First-principles data

[r2SCAN] eta-Ni3Ti [No. 194], (10-10) surface plane, treated as non-magnetic: specific surface energy = 2.65 J m⁻²
[r2SCAN] GaNbGe [No. 43], (111) surface plane: specific surface energy = 1.59 J m⁻²
[r²SCAN+rVV10] Mg2SeS [No. 115], (201) surface plane: specific surface energy = 0.86 J m⁻²
[r2SCAN] Y2TlPb3 [Cmmm], (151) surface: specific surface energy = 0.63 J m⁻²